DFT results

Compound & Symmetry & Case & expt. & Theory & Result \\
\hline
Ta$_{2}$Ni$_{3}$CuGa$_{2}$ intermetallic & Pn$\bar{3}$m & compare: mixture & - & RPBE & V$_{RPBE}$ 13.89 Å^3/atom; formation energy computed using the RPBE functional -0.234 eV per atom \\
HfCo$_{2}$Bi intermetallic & Fm$\bar{3}$m & compare: mixture & - & RPBE & V$_{RPBE}$ 16.95 Å^3/atom; formation energy computed using the RPBE functional 0.058 eV per atom; maximum local magnetic moment (RPBE) 1.06 μB \\
CaCuBi intermetallic & P6$_{3}$/mmc & compare: mixture & - & RPBE & V$_{RPBE}$ 26.54 Å^3/atom; formation energy computed using the RPBE functional -0.469 eV per atom \\
hafnium zirconium selenide HfZr$_{2}$Se$_{4}$ & Pnnm & compare: mixture & - & RPBE & V$_{RPBE}$ 23.17 Å^3/atom; formation energy computed using the RPBE functional -1.216 eV per atom \\
rock-salt HfC & Fm-3m & compare: elements & formation enthalpy -55 kcal/mol (cubic face-centered) & RPBE & V$_{RPBE}$ 12.80 Å^3/atom; formation energy computed using the RPBE functional -0.874 eV per atom \\
ferrous thiocyanate (Fe(SCN)$_{2}$) & C2/m & compare: mixture & - & RPBE & V$_{RPBE}$ 19.34 Å^3/atom; formation energy computed using the RPBE functional 0.241 eV per atom \\
YPt$_{7}$Al$_{4}$ intermetallic & I4/mmm & compare: mixture & - & RPBE & V$_{RPBE}$ 15.99 Å^3/atom; formation energy computed using the RPBE functional -1.003 eV per atom \\
cobalt palladium germanide CoPd$_{3}$Ge$_{2}$ & P$\bar{6}$2m & compare: mixture & - & RPBE & V$_{RPBE}$ 15.06 Å^3/atom; formation energy computed using the RPBE functional -0.353 eV per atom; maximum local magnetic moment (RPBE) 1.04 μB \\
lanthanum cobalt boride LaCo$_{4}$B & P6/mmm & compare: mixture & - & RPBE & V$_{RPBE}$ 13.35 Å^3/atom; formation energy computed using the RPBE functional -0.184 eV per atom; maximum local magnetic moment (RPBE) 1.71 μB \\